DFT results

At the r²SCAN level, SrMgF4 (space group P21) shows an average Bader volume of Sr of 16.4 Å3, an average Bader volume of Mg of 4.4 Å3 and an average Bader volume of F of 14.6 Å3.
At the r²SCAN level, NaAcBe2H8 (space group P-3) shows an average Bader volume of Na of 10.3 Å3, an average Bader volume of Ac of 23.3 Å3, an average Bader volume of Be of 2.2 Å3 and an average Bader volume of H of 12.7 Å3.
According to r2SCAN+rVV10, C13H11N3O3 (space group Pc) has an average Bader volume of C of 10.2 Å3, an average Bader volume of H of 5.6 Å3, an average Bader volume of O of 16.8 Å3 and an average Bader volume of N of 10.7 Å3.
At the r2SCAN+rVV10 level, C8H15Cl3HgN2 (space group Cc) shows an average Bader volume of N of 11.1 Å3, an average Bader volume of H of 6.5 Å3, an average Bader volume of Hg of 22.3 Å3, an average Bader volume of C of 9.3 Å3 and an average Bader volume of Cl of 31.9 Å3.
At the r²SCAN level, CaYAu2 (space group P4/mmm) shows an average Bader volume of Ca of 14.3 Å3, an average Bader volume of Y of 15.1 Å3 and an average Bader volume of Au of 32.1 Å3.
According to r2SCAN+U+rVV10, Cs2NaNiCl6 (space group P-3m1) has an average Bader volume of Cs of 36.8 Å3, an average Bader volume of Na of 8.2 Å3, an average Bader volume of Ni of 9.5 Å3 and an average Bader volume of Cl of 30.1 Å3.
At the r²SCAN level, Tc2H (space group P-3m1) shows an average Bader volume of Tc of 13.6 Å3 and an average Bader volume of H of 3.0 Å3.
According to r²SCAN, La2PdCuGe4 (space group Amm2) has an average Bader volume of La of 22.4 Å3, an average Bader volume of Pd of 20.0 Å3, an average Bader volume of Cu of 15.0 Å3 and an average Bader volume of Ge of 21.3 Å3.
According to r²SCAN, Mg4Ag (space group R-3m) has an average Bader volume of Mg of 17.8 Å3 and an average Bader volume of Ag of 33.8 Å3.
According to r²SCAN, SrPd2In2 (space group Pnma) has an average Bader volume of Sr of 19.8 Å3, an average Bader volume of Pd of 25.4 Å3 and an average Bader volume of In of 23.0 Å3.
According to r2SCAN+rVV10, KLaSiSe4 (space group P21) has an average Bader volume of K of 22.1 Å3, an average Bader volume of La of 22.0 Å3, an average Bader volume of Si of 7.8 Å3 and an average Bader volume of Se of 37.3 Å3.
According to r²SCAN, RbScO2 (space group P63/mmc) has an average Bader volume of Rb of 20.4 Å3, an average Bader volume of Sc of 8.7 Å3 and an average Bader volume of O of 14.7 Å3.
According to r²SCAN, WPd2Pt3 (space group P2/m) has an average Bader volume of W of 13.0 Å3, an average Bader volume of Pd of 14.2 Å3 and an average Bader volume of Pt of 16.5 Å3.
At the r²SCAN level, Li2Ba3V2O7Cl4 (space group C2/m) shows an average Bader volume of Li of 3.3 Å3, an average Bader volume of Ba of 24.6 Å3, an average Bader volume of V of 7.4 Å3, an average Bader volume of O of 16.7 Å3 and an average Bader volume of Cl of 29.3 Å3.
At the r²SCAN level, La2Au4SnSb (space group P-3m1) shows an average Bader volume of La of 21.4 Å3, an average Bader volume of Au of 24.5 Å3, an average Bader volume of Sn of 25.2 Å3 and an average Bader volume of Sb of 27.4 Å3.
According to r²SCAN, Mg6CrS8 (space group Fm-3m) has an average Bader volume of Mg of 5.6 Å3, an average Bader volume of Cr of 9.6 Å3 and an average Bader volume of S of 28.9 Å3.
At the r2SCAN+U level, MgMn2(PO4)2 (space group P-1) shows an average Bader volume of Mg of 4.9 Å3, an average Bader volume of Mn of 11.5 Å3, an average Bader volume of P of 2.8 Å3 and an average Bader volume of O of 15.3 Å3.
At the r²SCAN level, Y2Pt8As (space group Amm2) shows an average Bader volume of Y of 15.1 Å3, an average Bader volume of Pt of 19.6 Å3 and an average Bader volume of As of 16.0 Å3.
At the r2SCAN+U level, Sr3LaFe4O12 (space group Im-3m) shows an average Bader volume of Sr of 15.3 Å3, an average Bader volume of La of 17.1 Å3, an average Bader volume of Fe of 6.7 Å3 and an average Bader volume of O of 11.8 Å3.
At the r²SCAN level, MgIn (space group Pmma) shows an average Bader volume of Mg of 8.2 Å3 and an average Bader volume of In of 37.5 Å3.
According to r²SCAN, ordered Hf1.5Ti0.5Zn (space group P4mm) has an average Bader volume of Hf of 19.0 Å3, an average Bader volume of Ti of 13.2 Å3 and an average Bader volume of Zn of 20.1 Å3.
According to r²SCAN, HfCo6Si4 (space group P-6m2) has an average Bader volume of Hf of 13.0 Å3, an average Bader volume of Co of 11.8 Å3 and an average Bader volume of Si of 11.1 Å3.
According to r2SCAN+rVV10, Cs4AgSb2Cl12 (space group R-3m) has an average Bader volume of Cs of 37.2 Å3, an average Bader volume of Ag of 16.9 Å3, an average Bader volume of Sb of 17.0 Å3 and an average Bader volume of Cl of 31.2 Å3.
According to r²SCAN, Nb3CrGa2C2 (space group P3m1) has an average Bader volume of Nb of 13.7 Å3, an average Bader volume of Cr of 10.1 Å3, an average Bader volume of Ga of 19.1 Å3 and an average Bader volume of C of 10.9 Å3.